First-principles data

rock-salt scandium monosulfide (Fm3̄m, No. 225), Se substituting for S, on 1 of 16 sublattice sites; r2SCAN; density of states within about 0.4 eV of the Fermi energy 0.541 states/eV per atom
TiNi2Si2 (I4/mmm), neutral Ti-on-Si antisite, 25-atom cell; BEEF-vdW; density of states within about 0.4 eV of the Fermi energy 0.698 states/eV per atom
Zr3TaN4 (R-3m), neutral Zr-on-Ta antisite, 32-atom cell; PBEsol; density of states within about 0.4 eV of the Fermi energy 0.332 states/eV per atom
ScCu₃Ga₂ (P6₃/mmc, No. 194), Mn substituting for Sc, on 1 of 6 sublattice sites; PBEsol; density of states within about 0.4 eV of the Fermi energy 0.396 states/eV per atom; spin polarisation near the Fermi level -2.32 %; total spin moment per cell 3.546 Bohr magnetons; largest atomic spin magnetic moment 3.613 Bohr magnetons
YNb3Fe8 (P3m1); r2SCAN; density of states within about 0.4 eV of the Fermi energy 0.780 states/eV per atom; spin polarisation near the Fermi level 18.95 %; largest atomic spin magnetic moment 2.660 Bohr magnetons
LaMn₂Al₂C (P4/mmm, No. 123); LDA; density of states within about 0.4 eV of the Fermi energy 0.682 states/eV per atom; spin polarisation near the Fermi level -14.06 %; largest atomic spin magnetic moment 1.011 Bohr magnetons
AuCu₅ (Cmmm, No. 65), neutral Au vacancy defect, supercell of 36 atoms; r2SCAN+SOC; density of states within about 0.4 eV of the Fermi energy 0.296 states/eV per atom
BaCu₆As₂ (P4/mmm, No. 123), Ge substituting for As, on 1 of 8 sublattice sites; r2SCAN+SOC; density of states within about 0.4 eV of the Fermi energy 0.296 states/eV per atom
Mo2IrRh5 (Amm2); HSE06; density of states within about 0.4 eV of the Fermi energy 0.604 states/eV per atom
HfTi₂Mn₈Zn (P3m1, No. 156), W substituting for Mn (next to 3 Hf, 6 Mn and 3 Ti), 4.17% W-doped; LDA; density of states within about 0.4 eV of the Fermi energy 1.174 states/eV per atom
iron monoboride (FeB) (Cmcm, No. 63), Mn substituting for Fe, on 1 of 12 sublattice sites; v2-sregTM; density of states within about 0.4 eV of the Fermi energy 0.625 states/eV per atom; spin polarisation near the Fermi level -39.46 %; total spin moment per cell 16.42 Bohr magnetons; largest atomic spin magnetic moment 1.914 Bohr magnetons
Hf₅In₃ (P6₃/mcm, No. 193), neutral Hf self-interstitial, supercell of 32 atoms; vdW-DF-C09; density of states within about 0.4 eV of the Fermi energy 0.909 states/eV per atom
In₇N₃P₃As (Cm, No. 8), Si substituting for In (site 1 of 7), 7.14% Si-doped; LDA; density of states within about 0.4 eV of the Fermi energy 0.117 states/eV per atom
TaPdCu₄ (F4̄3m, No. 216), W substituting for Ta, on 1 of 4 sublattice sites; r2SCAN (remark: doubtful: the average over energy may be far from the value at the Fermi level itself, and can even change the other way); density of states within about 0.4 eV of the Fermi energy 0.471 states/eV per atom
TaWMoCo₉ (R3m, No. 160), Nb substituting for Ta, on 1 of 4 sublattice sites; r2SCAN; density of states within about 0.4 eV of the Fermi energy 0.831 states/eV per atom
TaWSSe₃ (P3̄m1, No. 164), neutral W-on-Ta antisite, supercell of 36 atoms; r2SCAN+rVV10; density of states within about 0.4 eV of the Fermi energy 0.310 states/eV per atom